Simulation summary

porous organosilicate glass (SiCOH) with two methyl groups to three Si (modelled as Si27C18O45H54), reaction Si-O + H2O → Si-OH + H-O of one molecule with one Si-O bond, at one 1.61 Å bond picked for a low transition state, with the attacked Si bonded to 4 O, and the leaving O to 2 Si at an angle of 148° to the bond by rev-vdW-DF2 on r2SCAN+rVV10 geometries (remark: not checked against measurements; the glass is a bond-switching model) => energy of the molecule beside the bond before it reacts (relative to the free gas and the empty glass) -0.29 eV
SiO2 glass, reaction Si-O + HBr → Si-Br + H-O of one molecule with one Si-O bond, for cleavage of one 1.64 Å bond selected for a low transition-state energy, where the attacked Si has 4 O neighbors and the departing O has 2 Si neighbors, with an Si–O–Si angle of 128° by PBE0-D3(BJ) on r2SCAN+rVV10 geometries (remark: not checked against measurements; a learned potential made the glass) => energy of the molecule beside the bond before it reacts (relative to the free gas and the empty glass) -0.34 eV
amorphous ZrO2, reaction Zr-O + H2O → Zr-OH + H-O of one molecule with one Zr-O bond, at one 2.05 Å bond picked as typical, with the attacked Zr bonded to 7 O, and the leaving O to 3 Zr at angles of 98° and 140° to the bond by PBE0-D3(BJ) on r2SCAN+rVV10 geometries (remark: not checked against measurements; a learned potential made the glass; other bonds change too; the search is unsure in glasses with a metal) => energy of the molecule beside the bond before it reacts (relative to the free gas and the empty glass) 1.51 eV
organosilicate glass (SiCOH) with one methyl group to three Si (modelled as Si30C10O55H30), reaction Si-O + H2O → Si-OH + H-O of one molecule with one Si-O bond, at one 1.62 Å bond picked for a low transition state, with the attacked Si bonded to 4 O, and the leaving O to 2 Si at an angle of 122° to the bond by PBE0-D3(BJ) on r2SCAN+rVV10 geometries (remark: not checked against measurements; the glass is a bond-switching model) => energy of the molecule beside the bond before it reacts (relative to the free gas and the empty glass) -0.38 eV
hydrogenated amorphous silicon-carbon alloy (a-SiC:H) with 42 at.% H (model composition Si40C44H60), reaction Si-Si + H2 → Si-H + H-Si of one molecule with one Si-Si bond, at one 2.29 Å bond picked for a low transition state, with the attacked Si bonded to 2 C and 2 Si, and the leaving Si to 1 H, 2 C and 1 Si at angles of 94°, 107° and 116° to the bond by r2SCAN+rVV10 (remark: not checked against measurements; the glass is a bond-switching model) => energy of the molecule beside the bond before it reacts (relative to the free gas and the empty glass) 0.12 eV
Al2O3 glass, reaction Al-O + H2O → Al-OH + H-O of one molecule with one Al-O bond, for one representative 1.95 Å Al–O bond, attacked Al coordinated by 5 O, leaving O by 3 Al, at 98° and 121° to the breaking bond by r2SCAN on r2SCAN+rVV10 geometries (remark: not checked against measurements; a learned potential made the glass; other bonds change too; the search is unsure in glasses with a metal; includes a lasting rearrangement of the glass) => energy of the molecule beside the bond before it reacts (relative to the free gas and the empty glass) 0.06 eV
organosilicate glass (SiCOH) with 25% of its bridges as Si-CH2-Si (Si32C16O48H32 model), reaction Si-O + H2O → Si-OH + H-O of one molecule with one Si-O bond, one bond chosen as representative, 1.64 Å long, coordination 2 O + 2 C at the attacked Si and 2 Si at the leaving O, angle at that O 131° by rev-vdW-DF2 on r2SCAN+rVV10 geometries (remark: not checked against measurements; the glass is a bond-switching model) => energy of the molecule beside the bond before it reacts (relative to the free gas and the empty glass) -0.52 eV
Si28B24N54C8H10 model of amorphous SiBCN with 8 at.% hydrogen, reaction Si-N + NH3 → Si-NH2 + H-N of one molecule with one Si-N bond, one site selected for a low-lying transition state and product, d(Si–N) = 1.84 Å, ∠Si–N–Si = 108° and 129° involving this bond, attacked Si with 4 N neighbors, leaving N with 3 Si by rev-vdW-DF2 on r2SCAN+rVV10 geometries (remark: not checked against measurements; the glass is a bond-switching model; this glass's gap and easiest reactions may be those of defects) => energy of the molecule beside the bond before it reacts (relative to the free gas and the empty glass) -1.31 eV
hydrogenated amorphous silicon nitride (SiN:H) with 20% H (modelled as Si44N62H26), reaction Si-H + H2S → Si-SH + H2 of one molecule with one Si-H bond, at one 1.48 Å bond picked as typical, with the attacked Si bonded to 2 H and 2 N, and the leaving H to 1 Si by r2SCAN on r2SCAN+rVV10 geometries (remark: not checked against measurements; the glass is a bond-switching model; other bonds change too) => energy of the molecule beside the bond before it reacts (relative to the free gas and the empty glass) 1.36 eV
amorphous SiOCN with 11% H (modelled as Si40O40N18C10H14), reaction Si-N + H2 → Si-H + H-N of one molecule with one Si-N bond, at one 1.73 Å bond picked as typical, with the attacked Si bonded to 2 O, 1 N and 1 C, and the leaving N to 3 Si at angles of 116° and 118° to the bond by rev-vdW-DF2 on r2SCAN+rVV10 geometries (remark: not checked against measurements; the glass is a bond-switching model) => energy of the molecule beside the bond before it reacts (relative to the free gas and the empty glass) -0.17 eV
HfSiO4 glass, reaction Hf-O + H2O → Hf-OH + H-O of one molecule with one Hf-O bond, one scissile bond of 2.1 Å selected for a low-lying transition state, with 5 O around the target Hf and 3 Hf around the leaving O, whose other bonds are at 97° and 108° to it by rev-vdW-DF2 on r2SCAN+rVV10 geometries (remark: not checked against measurements; a learned potential made the glass; the search is unsure in glasses with a metal) => energy of the molecule beside the bond before it reacts (relative to the free gas and the empty glass) -1.08 eV
hydrogenated amorphous silicon carbonitride (SiCN:H) with 39% H (modelled as Si36N22C28H54), reaction Si-N + HF → Si-F + H-N of one molecule with one Si-N bond, at one 1.76 Å bond picked for a low transition state, with the attacked Si bonded to 1 H, 1 N and 2 C, and the leaving N to 3 Si at angles of 106° and 117° to the bond by PBE0-D3(BJ) on r2SCAN+rVV10 geometries (remark: not checked against measurements; the glass is a bond-switching model) => energy of the molecule beside the bond before it reacts (relative to the free gas and the empty glass) -0.38 eV
silicon-rich hydrogenated amorphous silicon nitride (SiN:H) with 13% H (modelled as Si52N56H16), reaction Si-N + H2 → Si-H + H-N of one molecule with one Si-N bond, at one 1.79 Å bond picked for a low product, with the attacked Si bonded to 3 N and 1 Si, and the leaving N to 3 Si at angles of 111° and 128° to the bond by PBE0-D3(BJ) on r2SCAN+rVV10 geometries (remark: not checked against measurements; the glass is a bond-switching model) => energy of the molecule beside the bond before it reacts (relative to the free gas and the empty glass) 0.08 eV
borosilicate glass with a 4:15 molar ratio of boron to silicon (model composition Si30B8O72), reaction Si-O + HF → Si-F + H-O of one molecule with one Si-O bond, for cleavage of one 1.62 Å bond selected for a low transition-state energy, where the attacked Si has 4 O neighbors and the departing O has 2 Si neighbors, with an Si–O–Si angle of 130° by r2SCAN+rVV10 (remark: not checked against measurements; the glass is a bond-switching model) => energy of the molecule beside the bond before it reacts (relative to the free gas and the empty glass) -0.51 eV
amorphous Si36O75H6 cell representing SiO2 with one OH per six silicon atoms, reaction Si-OH + H2O → Si-OH + H2O of one molecule with one Si-OH bond, at one 1.62 Å bond in a linkage with Si–O–H angle 114°, chosen for a low saddle-point energy, nearest neighbours 4 O for the attacked Si and 1 H plus 1 Si for the leaving O by r2SCAN on r2SCAN+rVV10 geometries (remark: not checked against measurements; the glass is a bond-switching model) => energy of the molecule beside the bond before it reacts (relative to the free gas and the empty glass) -0.66 eV
Si22C22O33H66 model of organosilicate glass (SiCOH) with a methyl-to-silicon ratio of 1, reaction Si-O + NH3 → Si-NH2 + H-O of one molecule with one Si-O bond, at one Si–O–Si linkage of 140°, 1.63 Å breaking bond selected for a low-energy saddle point, target Si bonded to 3 O and 1 C, leaving O to 2 Si by PBE0-D3(BJ) on r2SCAN+rVV10 geometries (remark: not checked against measurements; the glass is a bond-switching model; other bonds change too) => energy of the molecule beside the bond before it reacts (relative to the free gas and the empty glass) 0.14 eV
x = 1.75 composition of a-SiOₓ modeled by Si40O70, reaction Si-Si + HF → Si-F + H-Si of one molecule with one Si-Si bond, representative site, bond length 2.32 Å, first shell of attacked Si: 3 O + 1 Si, first shell of leaving Si: 2 O + 2 Si at 106°, 106°, 117° to the bond by PBE0-D3(BJ) on r2SCAN+rVV10 geometries (remark: not checked against measurements; the glass is a bond-switching model) => energy of the molecule beside the bond before it reacts (relative to the free gas and the empty glass) 0.09 eV
sp²-bonded a-BN, reaction B-N + H2 → B-H + H-N of one molecule with one B-N bond, for one representative 1.45 Å B–N bond, attacked B coordinated by 3 N, leaving N by 3 B, at 116° and 130° to the breaking bond by r2SCAN on r2SCAN+rVV10 geometries (remark: not checked against measurements; the glass is a bond-switching model) => energy of the molecule beside the bond before it reacts (relative to the free gas and the empty glass) 1.39 eV
fluorine-doped silicate glass (SiOF) with 7 at% F (Si36F8O68 supercell), reaction Si-F + H2O → Si-OH + HF of one molecule with one Si-F bond, for one representative 1.58 Å bond, attacked Si with Si–F 1.58 Å and Si–O 1.60, 1.60 and 1.63 Å, leaving F bonded to 1 Si by r2SCAN on r2SCAN+rVV10 geometries (remark: not checked against measurements; the glass is a bond-switching model) => energy of the molecule beside the bond before it reacts (relative to the free gas and the empty glass) -0.33 eV
amorphous TiO2, reaction Ti-O + H2O → Ti-OH + H-O of one molecule with one Ti-O bond, at one 1.88 Å bond picked for a low transition state, with the attacked Ti bonded to 5 O, and the leaving O to 3 Ti at angles of 101° and 127° to the bond by rev-vdW-DF2 on r2SCAN+rVV10 geometries (remark: not checked against measurements; a learned potential made the glass; other bonds change too; the search is unsure in glasses with a metal) => energy of the molecule beside the bond before it reacts (relative to the free gas and the empty glass) -0.80 eV
amorphous HfO2, reaction Hf-O + H2O → Hf-OH + H-O of one molecule with one Hf-O bond, at one 2.21 Å bond picked as typical, with the attacked Hf bonded to 6 O, and the leaving O to 4 Hf at angles of 92°, 97° and 121° to the bond by r2SCAN+rVV10 (remark: not checked against measurements; a learned potential made the glass; other bonds change too; the search is unsure in glasses with a metal) => energy of the molecule beside the bond before it reacts (relative to the free gas and the empty glass) 0.85 eV
Si4O5N2 glass, reaction Si-N + NH3 → Si-NH2 + H-N of one molecule with one Si-N bond, one site chosen for a low TS energy: bond length 1.81 Å, Si under attack bound to 2 O and 2 N, departing N bound to 3 Si at 86° and 150° from the bond by r2SCAN+rVV10 (remark: not checked against measurements; a learned potential made the glass; other bonds change too) => energy of the molecule beside the bond before it reacts (relative to the free gas and the empty glass) -0.97 eV
glassy phosphosilicate network of composition Si32P4O74 with 0.125 P atoms per Si, reaction Si-O + H2O → Si-OH + H-O of one molecule with one Si-O bond, at one Si–O–P site with a 130° angle, chosen for a low-energy product, scissile bond 1.65 Å, 4 O on the attacked Si, 1 P and 1 Si on the leaving O by r2SCAN on r2SCAN+rVV10 geometries (remark: not checked against measurements; the glass is a bond-switching model) => energy of the molecule beside the bond before it reacts (relative to the free gas and the empty glass) -0.26 eV
amorphous Na2Si2O5, reaction Si-O + H2O → Si-OH + H-O of one molecule with one Si-O bond, at one 1.67 Å bond picked for a low product, with the attacked Si bonded to 4 O, and the leaving O to 2 Si and 1 Na at angles of 92° and 150° to the bond by r2SCAN+rVV10 (remark: not checked against measurements; a learned potential made the glass; other bonds change too; the search is unsure in glasses with a metal) => energy of the molecule beside the bond before it reacts (relative to the free gas and the empty glass) -0.22 eV
LaAlO3 glass, reaction La-O + H2O → La-OH + H-O of one molecule with one La-O bond, at one 2.5 Å bond chosen for a low-lying TS, where the attacked La has 6 O neighbors and the leaving O has 1 Al and 3 La, at 91°, 111° and 141° to the bond by r2SCAN+rVV10 (remark: not checked against measurements; a learned potential made the glass; other bonds change too; the search is unsure in glasses with a metal) => energy of the molecule beside the bond before it reacts (relative to the free gas and the empty glass) -0.92 eV
amorphous GeO2, reaction Ge-O + H2 → Ge-H + H-O of one molecule with one Ge-O bond, at one 1.74 Å bond picked as typical, with the attacked Ge bonded to 4 O, and the leaving O to 2 Ge at an angle of 126° to the bond by PBE0-D3(BJ) on r2SCAN+rVV10 geometries (remark: not checked against measurements; a learned potential made the glass) => energy of the molecule beside the bond before it reacts (relative to the free gas and the empty glass) -0.10 eV
CaMgSi2O6 glass, reaction Si-O + H2O → Si-OH + H-O of one molecule with one Si-O bond, for one 1.61 Å Si–O bond chosen for a low-energy transition state, attacked Si bonded to 4 O, leaving O bonded to 1 Si and 3 Ca at 94°, 105° and 136° to that bond by r2SCAN+rVV10 (remark: not checked against measurements; a learned potential made the glass; other bonds change too; the search is unsure in glasses with a metal) => energy of the molecule beside the bond before it reacts (relative to the free gas and the empty glass) -0.82 eV
Si2N2O glass, reaction Si-N + H2O → Si-OH + H-N of one molecule with one Si-N bond, one scissile bond of 1.88 Å selected for a low-lying transition state, with 4 N around the target Si and 3 Si around the leaving N, whose other bonds are at 89° and 156° to it by rev-vdW-DF2 on r2SCAN+rVV10 geometries (remark: not checked against measurements; a learned potential made the glass) => energy of the molecule beside the bond before it reacts (relative to the free gas and the empty glass) 0.15 eV
B/P co-doped amorphous silica (3 B and 2 P per 14 Si, Si28B6P4O75 supercell), reaction B-O + H2O → B-OH + H-O of one molecule with one B-O bond, one typical site, d(B–O) = 1.37 Å, ∠B–O–Si = 138°, attacked B coordination 3 O, leaving O coordination 1 B + 1 Si by PBE0-D3(BJ) on r2SCAN+rVV10 geometries (remark: not checked against measurements; the glass is a bond-switching model) => energy of the molecule beside the bond before it reacts (relative to the free gas and the empty glass) -0.44 eV